DFT results

When Se substituting for Cu at the Σ5 (210)[001] symmetric tilt grain boundary in fcc Cu (one Se atom per 0.14 nm² of boundary, pulled along its normal at 0 K with the lateral lattice held, 30-site bicrystal 3.6 Å across at its narrowest with boundaries 12 Å apart) is calculated with DFT-r2SCAN (remark: a rearranged structure's, as it gave way in part first, so it may depend much on the loading steps), the average of the two in-plane normal stresses at the normal-stress maximum, tension positive is 8.8 GPa and the shear stress on the boundary plane at the peak normal stress is 0.0 GPa.